HgBiP (R3m); SevenNet-0 (machine-learned potential) (remark: doubtful: it relaxed to a cell whose proportions differ from the given one's by over 8%); shear modulus (Hill average) 4.06 GPa; Young's modulus (Hill average) 11.52 GPa; elastic constant C11 43.03 GPa; elastic constant C12 21.86 GPa; elastic constant C13 16.99 GPa; elastic constant C33 26.70 GPa
Sb$_{4}$Se$_{3}$ (#166); PET-OMAD-S (machine-learned potential); shear modulus (Hill average) 16.98 GPa; Young's modulus (Hill average) 44.45 GPa; elastic constant C11 68.49 GPa; elastic constant C12 26.19 GPa; elastic constant C13 31.88 GPa; elastic constant C33 41.43 GPa
Li$_{3}$Pt$_{2}$ (#139); MACE-MPA-0 (machine-learned potential) (remark: doubtful: it relaxed to a cell whose proportions differ from the given one's by over 8%); shear modulus (Hill average) 31.99 GPa; Young's modulus (Hill average) 80.60 GPa; elastic constant C11 156.6 GPa; elastic constant C12 23.66 GPa; elastic constant C13 42.62 GPa; elastic constant C33 48.12 GPa
RhSbS (#31), on the lattice of RhAsS; PBEsol; shear modulus (Hill average) 77.86 GPa; Young's modulus (Hill average) 211.1 GPa; Poisson's ratio (Hill average) 0.356; longitudinal speed of sound in a polycrystal 6.343 km/s; transverse speed of sound in a polycrystal 3.003 km/s; elastic Debye temperature 395.5 K
Zn$_{2}$Cu$_{2}$Pb$_{3}$P$_{4}$ (#164); PET-OMat-S (machine-learned potential); shear modulus (Hill average) 30.64 GPa; Young's modulus (Hill average) 79.64 GPa; elastic constant C11 121.0 GPa; elastic constant C12 47.84 GPa; elastic constant C13 43.99 GPa; elastic constant C33 89.72 GPa
Ag$_{3}$Li (#221); MACE-MPA-0 (machine-learned potential); shear modulus (Hill average) 23.43 GPa; Young's modulus (Hill average) 62.47 GPa; elastic constant C11 77.75 GPa; elastic constant C12 54.73 GPa; elastic constant C44 37.57 GPa; Poisson's ratio (Hill average) 0.333
Mg4Ta2O9 (P-3); MACE-MPA-0 (machine-learned potential) (remark: doubtful); shear modulus (Hill average) 55.74 GPa; Young's modulus (Hill average) 143.5 GPa; energy relative to the P-3c1 order with 50% unlike pairs 191.0 meV/atom; Poisson's ratio (Hill average) 0.287; longitudinal speed of sound in a polycrystal 5.697 km/s; transverse speed of sound in a polycrystal 3.111 km/s
HgZn3Se3Te (R3m); PBEsol; shear modulus (Hill average) 22.36 GPa; Young's modulus (Hill average) 59.25 GPa; elastic constant C11 89.20 GPa; elastic constant C12 39.70 GPa; elastic constant C13 36.59 GPa; elastic constant C33 104.0 GPa
Rh$_{2}$Cr (#8); MACE-MPA-0 (machine-learned potential); shear modulus (Hill average) 118.6 GPa; Young's modulus (Hill average) 298.6 GPa; Poisson's ratio (Hill average) 0.259; longitudinal speed of sound in a polycrystal 5.867 km/s; transverse speed of sound in a polycrystal 3.346 km/s; elastic Debye temperature 465.3 K
TiRb$_{2}$Br$_{4}$I$_{2}$ (#12); PET-OMat-S (machine-learned potential); shear modulus (Hill average) 2.33 GPa; Young's modulus (Hill average) 6.27 GPa; Poisson's ratio (Hill average) 0.343; longitudinal speed of sound in a polycrystal 1.611 km/s; transverse speed of sound in a polycrystal 0.787 km/s; elastic Debye temperature 77.75 K
PtCo$_{3}$N (#115); MACE-MPA-0 (machine-learned potential) (remark: not the ground state); shear modulus (Hill average) 106.6 GPa; Young's modulus (Hill average) 278.9 GPa; highest zone-centre vibration of the computed cell 465.0 cm⁻¹; Poisson's ratio (Hill average) 0.308; longitudinal speed of sound in a polycrystal 5.652 km/s; transverse speed of sound in a polycrystal 2.975 km/s
Cu4Cd3GeBi4 (P-43m); PET-OMAD-S (machine-learned potential); shear modulus (Hill average) 16.40 GPa; Young's modulus (Hill average) 45.49 GPa; elastic constant C11 98.51 GPa; elastic constant C12 51.24 GPa; elastic constant C44 12.79 GPa; Poisson's ratio (Hill average) 0.387